Computed values

crystal & case & functional & remark & log₁₀ of the uptake-rate ratio of TiSi2(001) to SiO2 at 250 °C \\
\hline
bare C54-TiSi2(001) surface relative to amorphous SiO2 (OH density 4.1 nm⁻²) & initial uptake of MoCl5 after the inhibitor bis(dimethylamino)dimethylsilane (100 Pa; a layer with a one-molecule gap in each cell wherever it stays), precursor gas at 10 Pa & transition-state theory on rev-vdW-DF2//r²SCAN+rVV10 (no better than guessing on published processes) & this method missed its lab check on sticking probabilities; first steps on ideal surfaces, not a film's selectivity; one patch of a glass that a learned potential made; the slab has a lower form; this approach missed its lab check on selectivity & 6.9 \\